Computed values

With r²SCAN, we obtain for Zr2Co17 in R-3m a cell volume per atom of 12.1 Å³/atom.
With r²SCAN, we obtain for Be3 F9 K1 Mg1 in P6̄ a cell volume per atom of 12.9 Å³/atom.